Relaxed structures from a DFT study of these cases:
- C on N's site with added H near the interface of Si3N4 on the polar faces of GaN
- C on N's site near the interface of Si3N4 on the polar faces of GaN

They can include metastable forms and reference structures, such as a clean host or a free molecule. Learned potentials proposed many of the starting structures, and made any amorphous part.

A periodic cell (CGa75H22N145Si50), relaxed in HSE06:
293
Lattice="11.4786 0 0 -0.4415 11.4701 0 -0.2932 -0.2245 23.9293" pbc="T T T"
H 7.242 10.304 0.019
N 10.162 1.23 0.44
N 0.029 6.63 0.537
N 9.183 4.404 0.68
N 6.994 1.965 0.805
N 3.838 2.714 0.835
N 0.761 3.565 0.832
N 6.13 4.98 0.758
N 2.166 8.858 0.833
N 10.539 9.636 0.785
N 4.303 11.089 0.775
N 1.686 0.433 0.853
N 3.054 5.776 0.873
N 8.305 7.358 0.923
N 5.264 8.079 0.893
N 7.417 10.403 1.006
Ga 8.737 2.498 1.253
Ga 10.134 7.842 1.35
Ga 9.231 10.971 1.317
Ga 6.53 0.272 1.449
Ga 0.404 1.68 1.362
Ga 5.692 3.172 1.407
Ga 10.951 4.874 1.413
Ga 4.75 6.262 1.413
Ga 1.782 7.03 1.365
Ga 0.841 10.183 1.393
Ga 3.374 0.902 1.455
Ga 2.583 4.085 1.466
Ga 7.845 5.562 1.453
Ga 3.916 9.338 1.492
Ga 6.998 8.615 1.557
N 0.355 1.744 3.337
N 8.798 2.505 3.266
N 10.969 4.833 3.331
N 1.693 7.091 3.348
N 10.108 7.848 3.308
N 9.221 10.941 3.292
N 6.533 0.198 3.398
N 3.476 0.949 3.403
N 5.654 3.261 3.364
N 2.57 4.003 3.406
N 7.876 5.55 3.37
N 4.815 6.318 3.378
N 3.909 9.367 3.409
N 0.816 10.125 3.363
N 7.003 8.615 3.458
Ga 1.683 0.453 3.987
Ga 10.091 1.238 3.992
Ga 7.012 1.998 3.957
Ga 3.902 2.736 4.028
Ga 0.803 3.512 3.998
Ga 9.213 4.269 3.976
Ga 6.102 5.031 4.015
Ga 3.026 5.808 3.981
Ga -0.05 6.601 4.012
Ga 8.352 7.336 4.01
Ga 2.123 8.863 4.022
Ga 10.531 9.65 3.974
Ga 7.457 10.43 4.003
Ga 5.228 8.084 4.052
Ga 4.345 11.158 4.056
N 7.008 1.99 5.926
N 9.22 4.274 5.923
N 3.025 5.807 5.945
N 8.346 7.346 5.944
N 10.53 9.653 5.929
N 7.456 10.42 5.949
N 1.689 0.46 5.959
N 10.094 1.225 5.955
N 3.904 2.745 5.976
N 0.81 3.513 5.953
N 6.113 5.034 5.951
N -0.06 6.581 5.954
N 5.224 8.096 5.981
N 2.131 8.877 5.97
N 4.344 11.161 5.997
Ga 6.562 0.211 6.597
Ga 3.449 0.968 6.618
Ga 0.381 1.734 6.62
Ga 8.763 2.497 6.583
Ga 5.676 3.248 6.591
Ga 2.579 4.027 6.598
Ga 10.979 4.792 6.59
Ga 7.885 5.553 6.552
Ga 4.789 6.303 6.599
Ga 1.715 7.086 6.593
Ga 10.107 7.878 6.588
Ga 7.003 8.628 6.563
Ga 3.898 9.371 6.612
Ga 0.809 10.153 6.618
Ga 9.215 10.912 6.609
N 8.76 2.499 8.535
N 5.668 3.24 8.541
N 10.993 4.795 8.544
N 7.88 5.555 8.472
N 4.796 6.293 8.547
N 1.725 7.09 8.536
N 10.13 7.909 8.52
N 6.989 8.639 8.487
N 6.549 0.2 8.556
N 3.448 0.971 8.573
N 0.391 1.733 8.594
N 2.58 4.024 8.557
N 3.895 9.36 8.552
N 0.82 10.154 8.593
N 9.214 10.91 8.574
Ga 9.199 4.309 9.127
Ga -0.051 6.608 9.133
Ga 8.334 7.359 9.13
Ga 5.248 8.088 9.144
Ga 10.086 1.233 9.187
Ga 6.994 1.982 9.185
Ga 3.901 2.755 9.21
Ga 0.836 3.52 9.235
Ga 6.141 5.022 9.158
Ga 3.025 5.805 9.199
Ga 2.139 8.861 9.216
Ga 7.436 10.39 9.187
Ga 4.322 11.146 9.172
Ga 1.71 0.449 9.274
Ga 10.546 9.673 9.267
C 8.35 7.383 11.043
N 10.069 1.246 11.13
N 9.207 4.314 11.056
N 6.137 4.968 11.114
N 3.023 5.805 11.148
N -0.021 6.633 11.068
N 5.229 8.061 11.085
N 4.275 11.102 11.112
N 6.99 1.968 11.157
N 3.893 2.758 11.168
N 0.833 3.534 11.237
N 2.147 8.839 11.182
N 7.41 10.424 11.159
N 1.724 0.441 11.259
N 10.577 9.755 11.344
Ga 10.957 4.87 11.626
Ga 10.085 7.892 11.647
Ga 6.47 0.169 11.717
Ga 8.773 2.559 11.695
Ga 7.882 5.638 11.688
Ga 4.821 6.257 11.702
Ga 7.012 8.582 11.697
Ga 3.933 9.29 11.739
Ga 0.354 1.719 11.84
Ga 5.663 3.22 11.766
Ga 1.7 7.053 11.809
Ga 9.119 11.003 11.819
Ga 3.494 0.973 11.854
Ga 2.611 4.058 11.915
Ga 0.941 10.122 11.983
H 3.756 1.123 13.447
H 0.212 1.525 13.386
N 6.091 0.01 13.555
N 8.941 2.953 13.555
N 10.791 5.211 13.585
N 5.02 6.1 13.61
N 6.962 8.305 13.634
N 8.11 5.781 13.657
N 10.03 7.842 13.685
N 2.948 4.28 13.801
N 1.422 7.117 13.754
N 4.052 8.682 13.756
N 9.006 0.008 13.945
N 5.567 3.129 13.874
H -0.022 4.531 13.996
H 10.232 8.781 14.034
N 1.548 9.792 13.969
H 6.538 3.373 14.092
Si 9.153 4.564 14.091
H 4.264 9.619 14.128
Si 8.326 7.392 14.171
Si 5.479 7.612 14.206
Si -0.148 6.759 14.308
Si 4.552 4.646 14.358
H 0.451 2.655 14.452
Si 2.396 8.338 14.495
H 9.306 11.003 14.496
Si 5.585 1.337 14.58
Si 6.942 11.185 14.625
Si 8.823 1.718 14.716
N 0.551 3.402 15.143
N 7.243 1.38 15.289
Si 2.178 3.904 15.268
Si 0.915 10.591 15.266
N 1.515 0.796 15.515
N 10.681 10.612 15.67
N 3.361 2.734 15.849
N 9.218 4.312 15.755
N 4.647 0.458 15.91
N 10.102 1.823 15.903
N 5.692 7.64 15.92
N 8.478 7.873 15.857
N 6.58 10.179 15.934
N -0.386 6.766 16.032
N 4.696 4.824 16.092
Si 10.623 3.443 16.174
N 2.805 8.034 16.184
Si -0.108 0.783 16.276
Si 3.017 1.174 16.287
H 9.053 5.091 16.375
N 1.945 5.245 16.406
Si 7.029 8.595 16.441
Si 9.802 7.567 16.914
Si 4.378 7.921 16.916
N 1.295 10.023 16.905
Si 5.265 10.866 16.925
Si 4.527 3.333 16.984
H 6.403 2.041 17.065
Si 3.442 5.387 17.207
Si 0.497 5.725 17.179
Si -0.357 10.181 17.304
N 4.245 9.572 17.534
N 11.073 4.193 17.619
Si 2.515 9.156 17.61
N 5.678 2.344 17.72
H 6.812 6.04 17.843
N 2.578 1.353 17.928
N 10.307 8.898 17.941
N -0.154 0.297 17.994
N 9.399 6.414 18.095
N 4.058 6.69 18.109
N 6.841 0.117 18.179
N 3.493 3.997 18.204
N 7.085 8.763 18.154
H 2.041 0.609 18.346
N 0.602 6.734 18.597
H 8.737 2.131 18.678
Si 7.925 5.978 18.804
Si 2.673 2.723 18.942
Si 7.363 10.356 18.88
N 9.65 2.196 19.116
Si 10.061 3.876 19.057
Si 5.893 1.272 19.155
N 8.356 4.415 19.343
N 2.107 8.836 19.338
Si 10.364 0.673 19.421
Si 10.567 6.5 19.386
N 8.976 10.662 19.496
Si 10.105 9.288 19.643
Si 6.502 8.118 19.719
Si 4.277 6.267 19.828
Si 1.603 7.256 19.946
N 4.974 -0.078 19.953
N 1.305 3.024 19.971
N 3.824 2.279 20.112
N 10.931 4.964 20.079
N 5.427 4.893 20.175
N 7.497 6.851 20.248
N 2.564 5.852 20.276
N 9.893 7.764 20.318
N 4.895 7.917 20.271
N 6.638 9.746 20.316
N 6.398 2.47 20.365
Si 7.11 4.034 20.442
N 2.138 0.312 20.503
Si 1.127 4.649 20.619
N -0.028 9.883 20.586
Si 1.718 10.056 20.579
Si 3.772 0.721 20.8
Si 4.896 3.355 20.758
Si 4.781 9.734 20.802
N 10.991 0.927 21.135
Si 1.131 1.594 21.055
H -0.385 10.697 21.1
N 0.692 7.354 21.549
Si 8.689 7.363 21.471
H 0.148 8.213 21.499
N 3.139 9.881 21.668
Si 7.261 10.086 21.915
N 8.37 0.272 22.149
N 7.363 4.294 22.174
N 0.771 4.823 22.323
N 8.198 8.735 22.317
N 4.514 3.626 22.411
N 9.543 6.018 22.358
N 5.529 10.143 22.398
H 7.569 0.814 22.488
N 4.072 0.932 22.473
Si 9.807 1.25 22.507
N 1.675 2.296 22.536
N 10.121 3.025 22.52
H 5.488 6.108 22.556
Si -0.17 6.227 22.648
Si 8.969 4.388 22.838
Si 5.784 4.713 22.939
Si 3.425 2.399 23.046
Si 0.377 3.345 23.043
Si 4.053 10.824 22.957
H 1.928 8.635 23.742
H 10.179 9.397 23.696
H 7.962 7.292 23.844
H 5.009 7.909 23.805

A periodic cell (CGa75H22N145Si50, charge +1, net moment 1 μB), relaxed in HSE06:
293
Lattice="11.4786 0 0 -0.4415 11.4701 0 -0.2932 -0.2245 23.9293" pbc="T T T"
H 7.224 10.32 0.009
N 10.156 1.233 0.436
N 0.021 6.629 0.534
N 9.183 4.401 0.675
N 6.129 4.981 0.747
N 1.682 0.439 0.842
N 6.988 1.968 0.796
N 3.834 2.716 0.824
N 0.755 3.564 0.827
N 2.164 8.865 0.816
N 10.533 9.638 0.775
N 4.301 11.09 0.768
N 8.293 7.358 0.911
N 5.259 8.086 0.871
N 3.039 5.778 1.029
N 7.41 10.41 0.995
Ga 8.733 2.494 1.25
Ga 10.113 7.85 1.344
Ga 9.224 10.974 1.31
Ga 6.526 0.277 1.447
Ga 3.373 0.89 1.448
Ga 0.386 1.668 1.359
Ga 5.693 3.168 1.406
Ga 10.938 4.87 1.414
Ga 7.856 5.56 1.448
Ga 4.845 6.285 1.423
Ga 1.694 7.101 1.396
Ga 0.828 10.196 1.386
Ga 2.542 3.978 1.493
Ga 7.002 8.628 1.549
Ga 3.914 9.35 1.487
N 0.352 1.744 3.33
N 8.793 2.505 3.26
N 10.964 4.832 3.327
N 1.694 7.085 3.339
N 10.104 7.847 3.299
N 9.216 10.94 3.284
N 6.527 0.199 3.392
N 3.47 0.951 3.394
N 5.647 3.262 3.357
N 2.565 4.01 3.402
N 7.867 5.55 3.363
N 4.796 6.313 3.357
N 6.994 8.613 3.446
N 3.903 9.366 3.398
N 0.812 10.122 3.352
Ga 1.678 0.452 3.989
Ga 10.085 1.236 3.993
Ga 7.01 1.996 3.96
Ga 3.906 2.728 4.036
Ga 0.785 3.508 4.009
Ga 9.204 4.266 3.979
Ga 6.102 5.024 4.016
Ga 3.018 5.806 4.013
Ga -0.068 6.597 4.017
Ga 8.345 7.337 4.011
Ga 2.121 8.875 4.028
Ga 10.524 9.652 3.974
Ga 7.452 10.432 4.003
Ga 5.224 8.094 4.052
Ga 4.342 11.162 4.056
N 10.09 1.225 5.95
N 7.003 1.992 5.922
N 9.216 4.275 5.918
N 6.106 5.037 5.943
N 3.021 5.807 5.949
N -0.062 6.581 5.948
N 8.342 7.346 5.938
N 10.527 9.653 5.923
N 7.452 10.42 5.943
N 1.686 0.458 5.954
N 3.898 2.746 5.972
N 0.808 3.513 5.95
N 5.219 8.093 5.971
N 2.127 8.874 5.964
N 4.34 11.16 5.991
Ga 6.559 0.211 6.6
Ga 3.445 0.965 6.623
Ga 0.376 1.731 6.625
Ga 8.76 2.496 6.586
Ga 5.673 3.248 6.595
Ga 2.575 4.023 6.61
Ga 10.974 4.791 6.595
Ga 7.882 5.553 6.554
Ga 4.788 6.304 6.61
Ga 1.708 7.088 6.603
Ga 10.103 7.88 6.591
Ga 7.001 8.628 6.566
Ga 3.895 9.371 6.616
Ga 0.804 10.153 6.622
Ga 9.211 10.911 6.611
N 8.758 2.498 8.532
N 5.666 3.241 8.539
N 10.991 4.795 8.542
N 7.877 5.554 8.469
N 4.794 6.292 8.547
N 1.723 7.089 8.537
N 10.128 7.908 8.518
N 6.985 8.638 8.484
N 3.893 9.359 8.548
N 6.546 0.2 8.554
N 3.446 0.97 8.571
N 0.388 1.732 8.591
N 2.578 4.023 8.558
N 0.818 10.152 8.59
N 9.213 10.909 8.571
Ga 9.197 4.308 9.13
Ga -0.054 6.607 9.139
Ga 8.331 7.358 9.132
Ga 5.247 8.088 9.15
Ga 10.083 1.232 9.19
Ga 6.992 1.981 9.188
Ga 3.9 2.754 9.216
Ga 0.833 3.519 9.241
Ga 6.14 5.021 9.164
Ga 3.023 5.804 9.206
Ga 2.137 8.862 9.222
Ga 7.434 10.389 9.19
Ga 4.321 11.145 9.175
Ga 1.708 0.448 9.278
Ga 10.543 9.673 9.273
C 8.35 7.382 11.043
N 10.068 1.245 11.13
N 9.207 4.313 11.055
N 6.137 4.966 11.114
N 3.023 5.803 11.15
N -0.022 6.632 11.069
N 5.229 8.06 11.086
N 4.274 11.101 11.112
N 6.99 1.967 11.156
N 3.892 2.757 11.169
N 0.833 3.533 11.237
N 2.147 8.838 11.182
N 7.409 10.424 11.158
N 1.723 0.439 11.258
N 10.576 9.754 11.342
Ga 10.957 4.868 11.63
Ga 6.47 0.169 11.718
Ga 8.772 2.558 11.698
Ga 7.881 5.637 11.692
Ga 4.82 6.256 11.706
Ga 10.085 7.891 11.65
Ga 7.012 8.581 11.699
Ga 3.933 9.289 11.744
Ga 0.353 1.717 11.842
Ga 5.663 3.218 11.77
Ga 1.7 7.052 11.812
Ga 9.118 11.003 11.824
Ga 3.492 0.971 11.857
Ga 2.611 4.056 11.919
Ga 0.94 10.121 11.985
H 3.75 1.12 13.449
H 0.212 1.524 13.387
N 6.093 0.01 13.556
N 8.943 2.952 13.557
N 10.794 5.209 13.587
N 5.022 6.099 13.611
N 6.965 8.304 13.636
N 8.113 5.78 13.657
N 10.033 7.841 13.686
N 2.952 4.277 13.804
N 1.425 7.116 13.755
N 4.055 8.681 13.757
N 9.01 0.007 13.943
N 5.57 3.127 13.875
H -0.019 4.53 13.999
H 10.235 8.78 14.035
N 1.55 9.792 13.967
H 6.542 3.372 14.091
Si 9.155 4.562 14.094
H 4.268 9.619 14.128
Si 8.329 7.39 14.172
Si 5.482 7.611 14.207
Si -0.144 6.758 14.309
Si 4.556 4.644 14.359
H 0.452 2.655 14.456
Si 2.399 8.338 14.494
H 9.309 11.001 14.495
Si 5.591 1.337 14.582
Si 6.946 11.183 14.624
Si 8.827 1.716 14.718
N 0.554 3.401 15.149
N 7.247 1.377 15.292
Si 2.182 3.902 15.27
Si 0.919 10.593 15.265
N 1.519 0.798 15.517
N 10.685 10.613 15.67
N 9.221 4.312 15.758
N 4.651 0.458 15.913
N 10.104 1.823 15.908
N 3.366 2.734 15.854
N 5.696 7.637 15.922
N 8.482 7.87 15.858
N 6.585 10.177 15.934
N -0.38 6.765 16.034
N 4.702 4.823 16.095
Si 10.626 3.443 16.179
N 2.809 8.035 16.185
Si -0.104 0.784 16.275
Si 3.021 1.173 16.288
H 9.054 5.093 16.376
N 1.95 5.243 16.41
Si 7.033 8.592 16.438
Si 9.808 7.566 16.913
Si 4.382 7.922 16.915
N 1.3 10.026 16.905
Si 5.27 10.864 16.922
Si 4.534 3.332 16.986
H 6.407 2.037 17.062
Si 3.449 5.386 17.206
Si 0.502 5.724 17.178
Si -0.353 10.18 17.302
N 4.252 9.571 17.538
N 11.077 4.195 17.626
Si 2.521 9.158 17.607
N 5.687 2.344 17.723
H 6.816 6.036 17.845
N 2.583 1.352 17.932
N 10.315 8.896 17.943
N -0.15 0.295 17.995
N 9.405 6.415 18.098
N 4.062 6.69 18.11
N 6.852 0.114 18.178
N 3.503 3.999 18.211
N 7.092 8.76 18.153
H 2.038 0.612 18.344
H 8.761 2.13 18.642
N 0.609 6.729 18.602
Si 7.932 5.978 18.803
Si 2.673 2.726 18.939
Si 7.372 10.353 18.877
N 9.653 2.194 19.123
Si 10.071 3.874 19.063
Si 5.911 1.268 19.15
N 8.364 4.416 19.349
N 2.112 8.837 19.339
Si 10.367 0.67 19.416
Si 10.572 6.5 19.385
N 8.982 10.658 19.501
Si 10.114 9.286 19.642
Si 6.506 8.117 19.715
Si 4.282 6.272 19.824
Si 1.611 7.259 19.942
N 4.982 -0.074 19.952
N 1.302 3.027 19.971
N 3.806 2.29 20.13
N 10.938 4.966 20.094
N 5.433 4.899 20.186
N 7.501 6.852 20.249
N 2.572 5.856 20.287
N 9.903 7.763 20.323
N 4.901 7.917 20.272
N 6.642 9.746 20.315
N 6.392 2.472 20.367
Si 7.112 4.032 20.434
N 2.142 0.311 20.505
Si 1.14 4.653 20.616
N -0.022 9.88 20.593
Si 1.722 10.056 20.576
Si 3.776 0.725 20.793
Si 4.893 3.359 20.752
Si 4.788 9.733 20.796
Si 1.134 1.593 21.047
N 10.994 0.928 21.134
H -0.38 10.692 21.107
Si 8.691 7.366 21.466
H 0.159 8.221 21.505
N 0.702 7.359 21.558
N 3.144 9.879 21.668
Si 7.267 10.084 21.91
N 8.373 0.272 22.147
N 7.367 4.292 22.172
N 0.8 4.833 22.342
N 8.201 8.733 22.322
N 4.505 3.639 22.413
N 9.546 6.017 22.36
N 5.535 10.139 22.399
H 7.571 0.814 22.482
N 4.08 0.932 22.47
Si 9.81 1.248 22.495
N 1.674 2.296 22.534
N 10.129 3.029 22.518
H 5.488 6.114 22.56
Si -0.173 6.231 22.631
Si 8.973 4.388 22.831
Si 5.794 4.713 22.919
Si 4.058 10.822 22.946
Si 3.425 2.393 23.028
Si 0.375 3.343 23.031
H 1.918 8.644 23.725
H 10.167 9.398 23.686
H 7.953 7.299 23.831
H 5.018 7.928 23.784
